{"compound": "amorphous In-Ga-Zn-O (In:Ga:Zn = 1:4:1)", "system": "Zn atom (bonded to 4 O at 1.87 to 2.09 Å), sample 5, generated by quenching, no defect introduced", "method": "HSE06 on r2SCAN geometries", "remark": "such values missed their lab check; a learned potential made the glass", "zinc-67 quadrupolar coupling C_Q [MHz]": 26.4}
{"compound": "the reaction HI* → H* + I* on Si-terminated tetragonal WSi2(112) precovered with 4.8 Cl per nm²", "system": "1.24 nm² cell", "method": "r2SCAN+rVV10//rev-vdW-DF2", "remark": "the same calculation in rev-vdW-DF2 missed its lab check on clean surfaces' barriers; any barrier to entering the layer is left out", "apparent activation energy relative to the gas-phase reactant [eV]": 0.19}
{"compound": "the reaction SiHBr* → SiBr* + H* on Si-terminated HfSi(210) (axes b < c < a)", "method": "harmonic transition-state theory on r2SCAN+rVV10//rev-vdW-DF2", "remark": "the same calculation in rev-vdW-DF2 missed its lab check on barriers", "log10 k_fwd (s⁻¹) at 200 °C": 7.9, "log10 k_fwd (s⁻¹) at 300 °C": 8.8, "log10 k_fwd (s⁻¹) at 400 °C": 9.5, "common logarithm of the rate constant of the back reaction in s⁻¹ per site, at 300 °C and unit coverages": 10.8}
{"compound": "nickel monosilicide", "space_group": "Pnma, orthorhombic", "system": "substitutional Hf on the Si site (Hf_Si)", "method": "optB86b-vdW on r2SCAN geometries", "remark": "not checked against measurements", "Hf impurity formation energy, referenced to bulk Hf and bulk Si [eV]": 0.71}
{"compound": "α-bismuth telluride", "system": "substitutional Ni on the Bi site (Ni_Bi), dopant-favourable growth limit, (Δμ_Ni, Δμ_Bi) = (-0.14, -0.23) eV with respect to the elements", "method": "r2SCAN+rVV10 with HSE06 band edges", "remark": "not checked against measurements", "defect formation energy ΔHD,q (q = +1, EF = EV) [eV]": 1.33, "defect formation energy ΔHD,q (q = 0, EF = EV) [eV]": 1.37, "defect formation energy ΔHD,q (q = -1, EF = EV) [eV]": 1.48, "defect formation energy ΔHD,q (q = -2, EF = EV) [eV]": 2.39, "defect formation energy ΔHD,q (q = -3, EF = EV) [eV]": 3.36, "defect formation enthalpy with the Fermi energy at midgap [eV]": 1.06}
{"compound": "amorphous In-Ga-Zn-O (In:Ga:Zn = 2:1:2)", "system": "Zn atom (neighbours O at 1.92, 2.00 and 2.02 Å; H at 1.63 Å; nearest metal In at 3.05 Å; 1.63 Å from the defect) at an O vacancy holding one H (charge +1; as H on metal; the missing O was bonded to 3 In and 1 Zn; nearest metals In at 1.8 Å, Zn at 2.0 Å, In at 2.2 Å, Ga at 3.5 Å and Zn at 3.7 Å)", "method": "r2SCAN ΔSCF", "remark": "not checked against measurements; a learned potential made the glass; includes a lasting rearrangement of the glass; without the cell's charged background, about 0.2 eV higher per unit of positive charge", "Zn 2p XPS binding energy shift vs. the mean over Zn atoms in the defect-free film [eV]": 0.23}
{"compound": "an O vacancy with added N near the interface of amorphous ZrO2 on amorphous Al2O3", "system": "0.1 Å into the amorphous Al2O3 from interface 1", "method": "HSE06", "remark": "one site in one model; the defect moves or rebonds away from this site; not checked against measurements", "binding energy of N relative to a free N atom (positive if bound), charge state +1 before and after binding [eV]": 3.89}
{"compound": "(CH3)3CNH2 on Ru(0001) with 1.3 DMBD nm⁻² preadsorbed", "system": "1.59 nm² cell, dmbd: 2,3-dimethylbutadiene", "method": "rev-vdW-DF2", "shortest N–Ru bond length between adsorbate and surface [Å]": 2.24, "length of the longest C-C bond within the adsorbed species [Å]": 1.54, "internal C-N bond length of the adsorbate [Å]": 1.50}
{"compound": "bare (100) surface of MgO", "system": "ordered monolayer of the alcohol C8H18O (R-OH → RO* + H*, R = octyl, H* on a surface anion), 3.79 molecules/nm², 1 per cell", "method": "BEEF-vdW on rev-vdW-DF2 geometries", "remark": "this kind of calculation missed its lab check; such changes were mostly too negative; protons moved, so the layer isn't quite the equation's product", "work function change upon coating (vacuum level shift, no band bending) [eV]": -0.48}
{"compound": "(0001) surface of β-Si3N4 bearing 6.0 F and 6.0 NH per nm²", "system": "one impact of a neutral 25 eV Ar atom, incident at 90° to the surface plane, undeflected path 0.15 Å from H and 0.52 Å from N, respectively 0.7 Å above and 0.2 Å below the highest host atom, depth positive below that atom, target temperature 0 K", "method": "r2SCAN molecular dynamics", "remark": "one trajectory, not a mean", "net potential-energy increase ΔEp after 218.7 fs [eV]": 7.46, "net potential-energy increase ΔEp after 259.7 fs [eV]": 7.18}
{"compound": "monoclinic HfO2", "space_group": "P21/c", "system": "Nb on Hf's site next to a vacancy of O, charge -2, spin 1/2, on the O site with 4 Hf at a mean 2.20 Å, about C1 symmetry, nucleus: Hf with 6 O at 2.10 to 2.22 Å, 3.09 Å from the atom with the most spin", "method": "r2SCAN on HSE06 geometries", "remark": "hardly checked against measurements for such a metal; the isotropic part lacks core polarization", "¹⁷⁷Hf Fermi contact hyperfine interaction [MHz]": 26.6, "dipolar ¹⁷⁷Hf hyperfine coupling constant T (A∥ = a_iso + 2T) [MHz]": -2.33}
{"compound": "clean (110) surface of InP", "system": "Cl atom (bonded to In of the surface) of reacted SiHCl3 (split into Cl2HSi (on P) and Cl (on In)), θ = 0.68 nm⁻²", "method": "PBEsol ΔSCF on r2SCAN+rVV10 geometries", "remark": "its lab check passed, but had no case like this; other products may be lower", "Cl 2p3/2 binding energy (referenced to the vacuum level of the adsorbate-free surface, calibrated to one measured line) [eV]": 202.64}
{"compound": "otherwise hydrogen-covered germanium (001)-(2×1) surface", "system": "reaction SbH3(g) → SbH2* + H* (dissociative adsorption; SbH2 goes to the Sn atom and H to the Ge atom) at the two atoms of one dimer (bare Ge and bare Sn), periodic surface cell, 2.56 nm²", "method": "RPBE//r2SCAN+rVV10", "remark": "not checked against measurements; one fragment hasn't reached its own site; other bonds change too", "product energy referenced to the separated reactants [eV]": -0.72}
{"compound": "hydroxylated (0001) surface of wurtzite-type ZnO, bearing 5.6 bridging OH groups per square nanometre", "system": "reaction O-H* + In(acac)3 → O-In(acac)2* + Hacac (first ligand exchange), periodic surface cell, 1.08 nm²", "method": "rev-vdW-DF2//r2SCAN+rVV10", "remark": "r2SCAN+rVV10 missed its lab check on barriers; a higher saddle may lie on the way; crowded by its periodic images; the polar slab has an unscreened field", "activation barrier relative to the adsorbed state [eV]": 0.85, "transition-state energy relative to the separated reactants [eV]": -1.33, "barrier for the back reaction of the adsorbed products [eV]": 0.14}
{"compound": "aqueous cleavage of the Ti-N bond of Ti(OH)3-NHTi(OH)3 (a cluster model of the oxidised surface of a nitride of Ti) by NH2OH (by its O)", "system": "3 added explicit waters, c(etchant) = 1 mol/L, via initial addition of the new group to the metal", "method": "ωB97M-V/C-PCM//B3LYP-D4", "remark": "this method missed its lab check; rough, as its top isn't a saddle; the metal has fewer neighbors than in many solids, so may react far more easily than its film; the metal may hold too few waters; ωB97M-V's barriers on metals are below measured ones; forms with a further bridge, which can be much lower, were left out", "Gibbs free energy of activation ΔG‡ at 25 °C for the greatest climb from the reactants or any previously reached minimum [kJ/mol]": 23.8, "log₁₀(k_TST/s⁻¹) per bond (25 °C, [etchant] = 1 M)": 8.6}
{"compound": "bare (10-10) surface of AlN", "system": "ordered monolayer of the thiol C6HF5S (R-SH → RS* + H*, R = pentafluorophenyl, H* on a surface anion), 3.24 molecules/nm², 2 per cell", "method": "rev-vdW-DF2", "remark": "this kind of calculation missed its lab check", "ML thickness (top atom of uncoated substrate to top atom of film, leaving out H) [Å]": 5.8}